DFT results

clean Ru(0001) compared with amorphous Ta₂O₅ with an OH density of 4.7 nm⁻², initial uptake of tricarbonyl(trimethylenemethane)ruthenium after the inhibitor trimethoxy(propyl)silane (100 Pa; a full layer wherever it stays), gas-phase precursor at a pressure of 10 Pa
functional: transition-state theory on rev-vdW-DF2//r²SCAN+rVV10 (no better than guessing on published processes)
remark: this method missed its lab check on sticking probabilities; first steps on ideal surfaces, not a film's selectivity; one patch of a glass that a learned potential made; the limits are for a further step that takes 1 s or no time; the slab has a lower form; this approach missed its lab check on selectivity; uptake on Ru(0001) may be too high; uptake on Ta2O5 may be too high
lower limit of log_10[R_uptake(Ru(0001))/R_uptake(Ta₂O₅)] at 250 °C: 5.1
upper end of the range of log10(rate on Ru(0001) / rate on Ta₂O₅) for uptake at 250 °C: 6.7